Simulation summary

[HSE06 + one-dimensional multiphonon theory] alpha-Al₂O₃ in R3̄c, Al-site C, μ_tot(q = 0) = 1 μB, μ_tot(q = -1) = 0 μB (remark: it has rearranged away from the named sites; other routes probably dominate; such values missed their lab check badly, and real capture can be far faster): direct multiphonon capture cross-section at 300 K (hole capture at charge -1) = 1.6e-20 cm², direct multiphonon capture cross-section at 150 K (hole capture at charge -1) = 1.7e-20 cm², direct multiphonon capture cross-section at 450 K (hole capture at charge -1) = 3e-20 cm², direct multiphonon capture coefficient at 300 K (hole capture at charge -1) = 1.3e-13 cm³/s, activation energy of the capture cross-section near 300 K (hole capture at charge -1) = 0.02 eV
[HSE06 + one-dimensional multiphonon theory] rutile TiO₂, Ti-site Mo, total magnetization (μB): 2 for q = 0, 3 for q = -1, metastable minimum for q = 0 (remark: the carrier changes its orbital on the way; depends on the cell's size; other routes probably dominate; such values missed their lab check badly, and real capture can be far faster): direct multiphonon capture cross-section at 300 K (electron capture at charge 0) = 2.3e-17 cm², direct multiphonon capture cross-section at 150 K (electron capture at charge 0) = 3.6e-17 cm², direct multiphonon capture cross-section at 450 K (electron capture at charge 0) = 1.7e-17 cm², direct multiphonon capture coefficient at 300 K (electron capture at charge 0) = 2.9e-10 cm³/s, activation energy of the capture cross-section near 300 K (electron capture at charge 0) = -0.02 eV
[HISS + one-dimensional multiphonon theory with HSE06 coupling] ZnGaInO₄ in P2/m, complex of a Zn antisite on the Ga site and Ga-site Si, no cation disorder, net spin moment per supercell 1 μB in charge state +1 and 0 μB in charge state 0 (remark: the carrier changes its orbital on the way; other routes probably dominate; such values missed their lab check badly, and real capture can be far faster): direct multiphonon capture cross-section at 300 K (electron capture at charge +1) = 3.2e-23 cm²
[r2SCAN + one-dimensional multiphonon theory with HSE06 coupling] wurtzite AlN, Al-site As, μ_tot(q = +1) = 1 μB, μ_tot(q = 0) = 0 μB (remark: one charge is never the lowest (negative U); one vibration describes it poorly; other routes probably dominate; depends on where the coupling is taken; such values missed their lab check badly, and real capture can be far faster): direct multiphonon capture cross-section at 300 K (electron capture at charge +1) = 2.2e-17 cm²
[HSE06 + one-dimensional multiphonon theory] cassiterite (SnO₂), Sn-site Mn, μ_tot(q = 0) = 3 μB, μ_tot(q = -1) = 4 μB (remark: the carrier changes its orbital on the way; other routes probably dominate; such values missed their lab check badly, and real capture can be far faster): direct multiphonon capture cross-section at 300 K (hole capture at charge -1) = 2.7e-22 cm², direct multiphonon capture cross-section at 150 K (hole capture at charge -1) = 1.4e-22 cm², direct multiphonon capture cross-section at 450 K (hole capture at charge -1) = 8.5e-22 cm², direct multiphonon capture coefficient at 300 K (hole capture at charge -1) = 2.7e-15 cm³/s, activation energy of the capture cross-section near 300 K (hole capture at charge -1) = 0.06 eV
[DD-r2SCAN + one-dimensional multiphonon theory with HSE06 coupling] wurtzite GaN, complex of a N monovacancy and N-site P, μ_tot(q = +3) = 0 μB, μ_tot(q = +2) = 1 μB (remark: one charge is never the lowest (negative U); from an extrapolated curve; other routes probably dominate; such values missed their lab check badly, and real capture can be far faster): direct multiphonon capture cross-section at 300 K (electron capture at charge +3) = 1.9e-24 cm²
[HSE06 + one-dimensional multiphonon theory] zinc-blende GaAs in F4̄3m, complex of an As monovacancy and a Ga antisite on the As site, total magnetization (μB): 1 for q = 0, 0 for q = -1, metastable minimum for q = -1 (remark: from an extrapolated curve; other routes probably dominate; such values missed their lab check badly, and real capture can be far faster): direct multiphonon capture cross-section at 300 K (hole capture at charge -1) = 2.6e-16 cm², direct multiphonon capture cross-section at 150 K (hole capture at charge -1) = 8.6e-18 cm², direct multiphonon capture cross-section at 450 K (hole capture at charge -1) = 1.2e-15 cm², direct multiphonon capture coefficient at 300 K (hole capture at charge -1) = 4e-09 cm³/s, activation energy of the capture cross-section near 300 K (hole capture at charge -1) = 0.12 eV
[r2SCAN + one-dimensional multiphonon theory with HSE06 coupling] cubic Sc2O3 in Ia-3, interstitial H, net spin 1 μB at charge 0 and 0 μB at charge -1 (remark: one charge is never the lowest (negative U); from an extrapolated curve; other routes probably dominate; near or past the s-wave limit, so it only shows fast capture; depends on where the coupling is taken; such values missed their lab check badly, and real capture can be far faster): direct multiphonon capture cross-section at 300 K (hole capture at charge -1) = 1.4e-14 cm²
[r2SCAN + one-dimensional multiphonon theory with HSE06 coupling] monoclinic ZrO₂, Zr-site La, μ_tot(q = 0) = 1 μB, μ_tot(q = -1) = 0 μB (remark: the same atoms are lower as another defect; the host also self-traps holes; from an extrapolated curve; such values missed their lab check badly, and real capture can be far faster): direct multiphonon capture cross-section at 300 K (hole capture at charge -1) = 1.3e-15 cm²
[HISS + one-dimensional multiphonon theory with HSE06 coupling] 4H-SiC, complex of a Si monovacancy and Si-site Mg, kk configuration on Si sites, total magnetic moment 1 μ_B for q = -1 and 2 μ_B for q = -2, metastable configuration for q = -2 (remark: the same atoms are lower as another defect; may be a broken-symmetry spin state; the spin is unsure; the pair isn't bound at some charges; from an extrapolated curve; other routes probably dominate; such values missed their lab check badly, and real capture can be far faster): direct multiphonon capture cross-section at 300 K (hole capture at charge -2) = 5.9e-19 cm²
[HSE06 + one-dimensional multiphonon theory] cubic Y2O3 in Ia-3, Bi on Y's site, on the Y site with 6 O neighbours at a mean 2.28 Å, net spin 1 μB at charge +1 and 0 μB at charge 0 (remark: one charge is never the lowest (negative U); the host also self-traps holes; such values missed their lab check badly, and real capture can be far faster): direct multiphonon capture cross-section at 300 K (hole capture at charge 0) = 7.5e-17 cm², direct multiphonon capture cross-section at 150 K (hole capture at charge 0) = 7e-17 cm², direct multiphonon capture cross-section at 450 K (hole capture at charge 0) = 1e-16 cm², direct multiphonon capture coefficient at 300 K (hole capture at charge 0) = 5.1e-10 cm³/s, activation energy of the capture cross-section near 300 K (hole capture at charge 0) = 0.01 eV
[HISS + one-dimensional multiphonon theory with HSE06 coupling] monoclinic HfO₂ in P2₁/c, complex of an O monovacancy and O-site S, O sites with 3 Hf ligands, mean bond length 2.08 Å, and 3 Hf ligands, mean bond length 2.08 Å, net spin moment 1 μB when the charge is +3 and 0 μB when it is +2, metastable geometry at charge +3 (remark: it has rearranged away from the named sites; one charge is never the lowest (negative U); the host also self-traps holes; other routes probably dominate; the repulsion is overstated; depends on where the coupling is taken; such values missed their lab check badly, and real capture can be far faster): direct multiphonon capture cross-section at 300 K (hole capture at charge +2) = 1.5e-21 cm²
[r2SCAN + one-dimensional multiphonon theory with HSE06 coupling] diamond cubic Si in Fd3̄m, complex of Sb at a substitutional site and Bi at a substitutional site, μ_tot(q = +1) = 1 μB, μ_tot(q = 0) = 0 μB (remark: it has rearranged away from the named sites; the pair isn't bound at some charges; one vibration describes it poorly; from an extrapolated curve; near or past the s-wave limit, so it only shows fast capture; such values missed their lab check badly, and real capture can be far faster): direct multiphonon capture cross-section at 300 K (electron capture at charge +1) = 4.1e-12 cm²
[DD-r2SCAN + one-dimensional multiphonon theory with HSE06 coupling] rutile GeO2 in P42/mnm, vacancy of Ge, net spin 2 μB at charge -2 and 1 μB at charge -3 (remark: the carrier changes its orbital on the way; from an extrapolated curve; such values missed their lab check badly, and real capture can be far faster): direct multiphonon capture cross-section at 300 K (electron capture at charge -2) = 3e-20 cm²
[r2SCAN + one-dimensional multiphonon theory with HSE06 coupling] c-BN, B-site Co, μ_tot(q = +1) = 1 μB, μ_tot(q = 0) = 2 μB (remark: the carrier changes its orbital on the way; from an extrapolated curve; such values missed their lab check badly, and real capture can be far faster): direct multiphonon capture cross-section at 300 K (hole capture at charge 0) = 1.6e-16 cm²
[DD-r2SCAN + one-dimensional multiphonon theory with HSE06 coupling] diamond-cubic Ge in Fd-3m, Ga on Ge's site next to In on Ge's site, net spin 1 μB at charge -1 and 0 μB at charge -2 (remark: the pair isn't bound at some charges; from an extrapolated curve; other routes probably dominate; such values missed their lab check badly, and real capture can be far faster): direct multiphonon capture cross-section at 300 K (hole capture at charge -2) = 4.3e-15 cm²